Relaxed structures from a DFT study of F on O's site next to N on O's site in Sc2O3 (Ia-3)

They can include metastable forms, forms that only their symmetry keeps from distorting, and reference structures, such as a clean host or a free molecule. Many lattices were held, and may come from another functional. Learned potentials proposed many of the starting structures, and made any amorphous part.

A supercell with the defect (1 F, 1 N, 46 O and 32 Sc atoms), relaxed in r2SCAN:
80
Lattice="0 9.8337 0 0 0 -9.8337 -9.8337 0 0" pbc="T T T"
Sc -0.03 0.092 -9.753
Sc -7.369 2.802 -9.831
Sc -9.826 4.914 -9.833
Sc -7.252 7.721 -9.788
O -6.311 1.296 -8.881
O -3.519 3.631 -8.891
O -8.452 6.202 -8.895
O -1.379 8.563 -8.893
O -0.94 1.413 -8.531
O -8.895 3.52 -8.544
O -1.29 5.865 -8.451
O -3.978 6.312 -8.537
O -5.833 8.441 -8.5
O -8.529 8.901 -8.488
O -3.615 0.956 -8.434
O -6.207 3.977 -8.445
Sc -4.912 2.453 -7.731
Sc -9.823 7.382 -7.741
Sc -7.014 0.008 -7.374
Sc -2.119 0.006 -7.364
Sc -7.724 4.926 -7.387
Sc -2.812 4.923 -7.38
Sc -9.828 2.47 -7.009
Sc -4.913 7.369 -7.002
O -8.543 0.935 -6.315
O -1.287 3.981 -6.314
O -6.209 5.86 -6.306
O -3.626 8.898 -6.307
O -5.852 1.391 -6.212
O -3.975 3.531 -6.207
O -8.893 6.319 -6.203
O -0.932 8.45 -6.207
O -1.386 1.294 -5.851
O -8.442 3.634 -5.866
O -3.522 6.209 -5.851
O -6.314 8.549 -5.835
Sc -9.826 0.009 -4.907
Sc -4.913 0.003 -4.915
Sc -7.37 2.119 -4.931
Sc -2.461 2.816 -4.921
Sc -9.827 4.904 -4.932
Sc -4.919 4.92 -4.915
Sc -7.371 7.027 -4.898
Sc -2.469 7.741 -4.929
O -3.522 1.294 -3.983
O -6.304 3.632 -3.985
O -1.394 6.203 -3.994
O -8.458 8.535 -3.92
O -8.894 1.422 -3.651
O -6.204 0.974 -3.558
O -0.943 3.529 -3.631
O -5.866 6.296 -3.628
O -3.97 8.448 -3.64
O -3.625 3.983 -3.525
O -8.555 5.842 -3.527
O -1.292 8.89 -3.529
Sc -0.06 7.317 -2.892
Sc -4.906 2.466 -2.818
Sc -7.642 0.033 -2.476
Sc -7.017 4.904 -2.453
Sc -2.813 9.83 -2.455
Sc -2.112 4.907 -2.447
Sc -9.832 2.454 -2.114
Sc -4.949 7.405 -2.105
O -1.284 0.931 -1.378
O -8.543 3.965 -1.393
O -3.605 5.844 -1.37
N -6.258 8.866 -1.378
O -3.964 1.405 -1.3
O -5.855 3.506 -1.294
O -0.912 6.325 -1.306
F -9.02 8.421 -1.271
O -8.457 1.267 -0.939
O -1.391 3.628 -0.942
O -6.304 6.155 -0.918
O -3.499 8.547 -0.946
Sc -2.484 2.111 -0.003
Sc -4.905 4.909 -0.006
Sc -2.464 7.029 -0.005
Sc -4.951 9.819 -0.049

A supercell with the defect (1 F, 1 N, 46 O and 32 Sc atoms), relaxed in HSE06:
80
Lattice="0 9.8337 0 0 0 -9.8337 -9.8337 0 0" pbc="T T T"
Sc -0.03 0.091 -9.753
Sc -7.369 2.801 -9.831
Sc -7.246 7.719 -9.786
O -6.311 1.297 -8.876
O -3.521 3.631 -8.888
O -8.452 6.203 -8.892
O -1.377 8.563 -8.889
O -0.942 1.409 -8.53
O -8.892 3.523 -8.545
O -1.29 5.868 -8.454
O -3.976 6.31 -8.536
O -5.834 8.444 -8.495
O -8.529 8.899 -8.489
O -3.615 0.96 -8.436
O -6.207 3.974 -8.447
Sc -4.913 2.453 -7.729
Sc -9.824 7.381 -7.74
Sc -7.015 0.009 -7.373
Sc -2.121 0.006 -7.365
Sc -7.723 4.925 -7.387
Sc -2.811 4.923 -7.38
Sc -9.829 2.47 -7.011
Sc -4.912 7.369 -7.002
O -8.543 0.939 -6.313
O -1.288 3.978 -6.311
O -6.209 5.863 -6.303
O -3.626 8.896 -6.304
O -5.855 1.389 -6.211
O -3.973 3.534 -6.207
O -8.891 6.315 -6.205
O -0.935 8.452 -6.207
O -1.385 1.295 -5.855
O -8.443 3.633 -5.87
O -3.524 6.21 -5.854
O -6.312 8.548 -5.836
Sc -9.827 0.009 -4.908
Sc -4.913 0.003 -4.915
Sc -7.37 2.121 -4.931
Sc -2.461 2.815 -4.92
Sc -9.828 4.903 -4.933
Sc -4.92 4.92 -4.915
Sc -7.371 7.027 -4.9
Sc -2.47 7.741 -4.928
O -3.523 1.295 -3.979
O -6.303 3.633 -3.981
O -1.394 6.203 -3.994
O -8.46 8.534 -3.919
O -8.891 1.419 -3.651
O -6.202 0.979 -3.559
O -0.946 3.531 -3.631
O -5.869 6.294 -3.627
O -3.967 8.452 -3.64
O -3.625 3.98 -3.528
O -8.555 5.844 -3.532
O -1.292 8.886 -3.531
Sc -0.059 7.316 -2.896
Sc -4.906 2.466 -2.816
Sc -7.635 0.034 -2.478
Sc -7.018 4.905 -2.453
Sc -2.813 9.83 -2.454
Sc -2.114 4.907 -2.448
Sc -9.832 2.453 -2.115
Sc -4.95 7.407 -2.105
O -1.284 0.934 -1.374
O -8.543 3.961 -1.392
O -3.605 5.847 -1.369
N -6.258 8.866 -1.374
O -3.961 1.404 -1.3
O -5.858 3.508 -1.294
O -0.916 6.322 -1.31
F -9.018 8.418 -1.271
O -8.459 1.266 -0.943
O -1.39 3.627 -0.946
O -6.301 6.155 -0.921
O -3.5 8.547 -0.948
Sc -2.484 2.112 -0.002
Sc -9.826 4.915 0
Sc -4.905 4.909 -0.005
Sc -2.464 7.029 -0.006
Sc -4.951 9.819 -0.048

A supercell with the defect (1 F, 1 N, 46 O and 32 Sc atoms), relaxed in PBEsol:
80
Lattice="0 9.8337 0 0 0 -9.8337 -9.8337 0 0" pbc="T T T"
Sc -0.03 0.093 -9.751
Sc -7.368 2.807 -9.831
Sc -7.246 7.726 -9.785
O -6.31 1.297 -8.877
O -3.521 3.631 -8.889
O -8.454 6.202 -8.893
O -1.377 8.564 -8.891
O -0.94 1.409 -8.53
O -8.894 3.523 -8.545
O -1.291 5.867 -8.455
O -3.977 6.309 -8.536
O -5.832 8.445 -8.499
O -8.528 8.899 -8.488
O -3.614 0.96 -8.437
O -6.208 3.975 -8.448
Sc -4.912 2.453 -7.735
Sc -9.823 7.382 -7.746
Sc -7.01 0.009 -7.373
Sc -2.114 0.005 -7.364
Sc -7.73 4.926 -7.388
Sc -2.818 4.924 -7.38
Sc -9.828 2.47 -7.004
Sc -4.913 7.369 -6.996
O -8.543 0.938 -6.311
O -1.289 3.979 -6.31
O -6.21 5.861 -6.303
O -3.626 8.898 -6.304
O -5.854 1.388 -6.211
O -3.975 3.535 -6.208
O -8.893 6.314 -6.205
O -0.935 8.453 -6.208
O -1.385 1.295 -5.854
O -8.444 3.633 -5.868
O -3.525 6.21 -5.852
O -6.311 8.548 -5.837
Sc -9.826 0.008 -4.907
Sc -4.913 0.003 -4.915
Sc -7.372 2.114 -4.931
Sc -2.461 2.821 -4.921
Sc -9.828 4.903 -4.933
Sc -4.92 4.92 -4.915
Sc -7.372 7.021 -4.899
Sc -2.469 7.747 -4.929
O -3.525 1.295 -3.981
O -6.302 3.632 -3.983
O -1.393 6.203 -3.995
O -8.459 8.534 -3.92
O -8.894 1.418 -3.651
O -6.205 0.977 -3.557
O -0.945 3.53 -3.631
O -5.869 6.294 -3.627
O -3.969 8.453 -3.64
O -3.625 3.982 -3.529
O -8.555 5.842 -3.532
O -1.293 8.886 -3.532
Sc -0.061 7.315 -2.898
Sc -4.906 2.467 -2.823
Sc -7.644 0.034 -2.478
Sc -7.012 4.905 -2.453
Sc -2.819 9.83 -2.455
Sc -2.107 4.905 -2.447
Sc -9.832 2.453 -2.108
Sc -4.949 7.406 -2.1
O -1.284 0.932 -1.373
O -8.543 3.962 -1.391
O -3.604 5.845 -1.368
N -6.255 8.867 -1.373
O -3.962 1.403 -1.301
O -5.856 3.511 -1.295
O -0.915 6.32 -1.309
F -9.012 8.421 -1.273
O -8.456 1.267 -0.942
O -1.389 3.626 -0.944
O -6.301 6.158 -0.92
O -3.503 8.546 -0.947
Sc -2.485 2.106 -0.003
Sc -9.826 4.914 0.001
Sc -4.905 4.91 -0.006
Sc -2.465 7.023 -0.006
Sc -4.951 9.82 -0.049

A supercell with the defect (1 F, 1 N, 46 O and 32 Sc atoms), relaxed in RPBE:
80
Lattice="0 9.8337 0 0 0 -9.8337 -9.8337 0 0" pbc="T T T"
Sc -7.369 2.803 -9.832
Sc -7.249 7.723 -9.788
Sc -0.028 0.096 -9.748
O -6.321 1.294 -8.883
O -3.51 3.635 -8.895
O -8.445 6.2 -8.9
O -1.387 8.568 -8.896
O -0.938 1.423 -8.534
O -8.899 3.513 -8.55
O -3.983 6.32 -8.541
O -5.826 8.437 -8.502
O -8.531 8.904 -8.477
O -3.619 0.953 -8.428
O -6.203 3.981 -8.438
O -1.287 5.863 -8.443
Sc -4.912 2.453 -7.732
Sc -9.823 7.383 -7.742
Sc -7.014 0.008 -7.372
Sc -2.12 0.006 -7.365
Sc -7.725 4.927 -7.389
Sc -2.813 4.924 -7.38
Sc -9.827 2.471 -7.007
Sc -4.913 7.368 -7
O -8.547 0.931 -6.322
O -1.284 3.985 -6.321
O -6.206 5.857 -6.314
O -3.631 8.902 -6.314
O -5.848 1.399 -6.207
O -3.98 3.524 -6.204
O -8.897 6.326 -6.2
O -0.929 8.442 -6.203
O -8.433 3.637 -5.864
O -1.394 1.29 -5.848
O -3.514 6.206 -5.848
O -6.323 8.553 -5.831
Sc -9.825 0.008 -4.907
Sc -4.912 0.003 -4.915
Sc -7.371 2.118 -4.931
Sc -2.461 2.817 -4.922
Sc -9.827 4.903 -4.933
Sc -4.92 4.92 -4.916
Sc -7.372 7.026 -4.899
Sc -2.469 7.742 -4.929
O -3.513 1.291 -3.986
O -6.313 3.636 -3.988
O -1.403 6.199 -3.999
O -8.449 8.536 -3.921
O -8.898 1.428 -3.655
O -0.94 3.52 -3.635
O -5.863 6.304 -3.631
O -3.974 8.441 -3.643
O -6.198 0.972 -3.547
O -3.629 3.988 -3.519
O -8.559 5.836 -3.521
O -1.288 8.892 -3.521
Sc -0.061 7.314 -2.895
Sc -4.905 2.468 -2.819
Sc -7.638 0.031 -2.475
Sc -7.017 4.905 -2.454
Sc -2.813 9.831 -2.455
Sc -2.112 4.907 -2.447
Sc -9.832 2.452 -2.114
Sc -4.949 7.406 -2.104
O -1.278 0.925 -1.384
O -8.548 3.966 -1.402
O -3.611 5.843 -1.38
N -6.252 8.868 -1.381
O -3.967 1.413 -1.298
O -5.851 3.499 -1.291
O -0.912 6.331 -1.303
F -9.013 8.402 -1.262
O -8.446 1.261 -0.937
O -1.4 3.63 -0.94
O -6.314 6.152 -0.916
O -3.493 8.552 -0.942
Sc -4.953 9.82 -0.051
Sc -2.485 2.11 -0.004
Sc -9.827 4.914 0
Sc -4.905 4.91 -0.007
Sc -2.465 7.029 -0.006
